1. B1 CdO, under biaxial strain of +1.2% in the (001) plane: r2SCAN meta-GGA density 8.087 g/cm³, mean distance to the nearest neighbour 2.325 Å, shortest distance from O to its first shell of neighbours 2.325 Å, longest distance from O to its first shell of neighbours 2.381 Å, strain normal to the (001) plane -1.185 %; vs experiment: unstrained CdO (rock-salt, Fm-3m): density = 8.15 g/cm³
2. F6GaNb (P312), under biaxial strain of +1.6% in the (0001) plane: GGA-PBEsol density 3.034 g/cm³, mean distance to the nearest neighbour 1.993 Å, shortest distance from F to its first shell of neighbours 1.906 Å, longest distance from F to its first shell of neighbours 1.906 Å, strain normal to the (0001) plane -1.542 %
3. Cs3HO4Se (P-43m): HSE06 hybrid DFT density 3.874 g/cm³, mean distance to the nearest neighbour 2.280 Å, lattice constant a 6.150 Å, mean distance from the Se site to its 4 nearest neighbours 1.644 Å
4. AgBaBr2I (C2/m): r2SCAN meta-GGA density 4.786 g/cm³, mean distance to the nearest neighbour 2.871 Å, lattice constant a 14.98 Å, lattice constant b 10.03 Å, lattice constant c 4.919 Å, β of the conventional cell 92.55 °
5. Hf4PtZn (Cmmm): r2SCAN meta-GGA density 13.88 g/cm³, mean distance to the nearest neighbour 2.888 Å, lattice constant a 4.524 Å, lattice constant b 11.37 Å, lattice constant c 4.533 Å, mean distance from the Pt site to its 12 nearest neighbours 2.995 Å
6. Pb3SeTe3Zn (Pm): r2SCAN meta-GGA density 6.740 g/cm³, mean distance to the nearest neighbour 2.754 Å, lattice constant a 7.072 Å, lattice constant b 4.474 Å, lattice constant c 8.945 Å, β of the conventional cell 90.25 °
7. Cr3Si (Fm-3m), under uniaxial strain of +0.8% in the [001] direction: r2SCAN meta-GGA (remark: doubtful) density 6.315 g/cm³, mean distance to the nearest neighbour 2.505 Å, shortest distance from Si to its first shell of neighbours 2.505 Å, longest distance from Si to its first shell of neighbours 2.505 Å, mean transverse strain -0.203 %; vs experiment: unstrained Cr3Si (Pm-3n): density = 6.4 g/cm³
8. CSn3 (R-3m): GGA-PBEsol density 6.811 g/cm³, mean distance to the nearest neighbour 2.398 Å, lattice constant a 3.467 Å, lattice constant c 51.72 Å, mean distance from the Sn site to its first shell of neighbours 2.708 Å